KAuSe3 [No. 15] / r2SCAN+rVV10 / minimum gold–selenium bond distance d_min 2.42 Å / Se–Se nearest-neighbor distance 2.42 Å / minimum potassium–gold bond distance d_min 3.23 Å
AgIrS2 [No. 166] / r2SCAN shifted to the HSE06 gap / refractive index n (λ → ∞) 3.09 / ε∞ 9.53 / n at 589 nm 3.74 / static electronic birefringence 0.020 / Δn(589 nm) 0.433 / direct absorption onset at α = 1 μm⁻¹ 2.14 eV
VFe4Pd15 [No. 123] / r2SCAN / V atomic magnetic moment μ(V) 1.57 Bohr magnetons
Sc4Pt2AgAu [R-3m] / r2SCAN / ε2^inter(0.5 eV) 93 / ε2^inter(0.75 eV) 35 / ε2^inter(1 eV) 16 / ε2^inter(1.25 eV) 9.2 / ε2^inter(1.5 eV) 6.6 / ε2^inter(2 eV) 5.4